DFT results

Q: What does HSE06 hybrid DFT give for a pair made of the N vacancy and a substitutional O impurity at the N site (VN–ON) in 2H-AlN (charge +1, spin 1/2, about Cs symmetry, nucleus: Al with 3 N at 1.88 to 1.92 Å, 2.92 Å from the atom with the most spin)?
A: The aluminum-27 nuclear quadrupole coupling eQV_zz/h is 9.07 MHz, the nuclear quadrupole coupling asymmetry η is 0.14, the net spin within the atom's Voronoi cell is 0.100 electrons, the PAW-sphere s spin population of the atom is 0.004 electrons, the site-projected net spin of p character (PAW sphere) is 0.012 electrons and the atomic d spin population ρd (PAW sphere) is 0.011 electrons.

Task: estimate the PBEsol on HSE06 geometries result for a pair made of the O vacancy and a substitutional Cl impurity at the O site (VO–ClO) in α-Al₂O₃ (space group R-3c) (charge 0, spin 1/2, about C1 symmetry, nucleus: Al with 5 O at 1.82 to 2.06 Å, 2.56 Å from the atom with the most spin).
Answer: aluminum-27 nuclear quadrupole coupling eQV_zz/h -8.95 MHz and net spin within the atom's Voronoi cell 0.193 electrons